crystal	space group	theory	remark	result
Ni3CoSc2	R-3m	r2SCAN	-	elastic tensor component C44 43.7 GPa; elastic tensor component C14 15.2 GPa
OsSrO4	Pbcm	r2SCAN	-	magnitude of e²qQ/h at the Os site 922 MHz; position of the highest-frequency peak in the osmium NQR spectrum 498 MHz
GeBi2Te4/WSe2 heterobilayer	-	r²SCAN+rVV10 with HSE06 band edges	this method failed a lab check: barrier for holes	barrier height for holes going from WSe2 to GeBi2Te4 0.055 eV
C6H3ClN3S2Se2	P2_12_12_1	r²SCAN+rVV10	-	formation energy from the elements 0.2 eV per atom